## AlB5N6 in Amm2
GFN1-xTB (tight binding) results
remark: doubtful: it relaxed to a cell whose proportions differ from the given one's by over 8%
calculated electronic band gap: 1.12 eV

## NbSn3S8 in Cmmm, at 1.5 GPa
rev-vdW-DF2 results
calculated electronic band gap: 0.00 eV

## Sn7Ge in P-43m, (110) biaxial strain, ε = -1.5%
r²SCAN results
calculated electronic band gap: 0.00 eV

## zirconia in P42/nmc, -1% uniaxial strain parallel to [110]
GW (G0W0@PBE) results
calculated electronic band gap: 5.54 eV
experimental value: unstrained ZrO2 (tetragonal, P42/nmc): band gap = 5.8 eV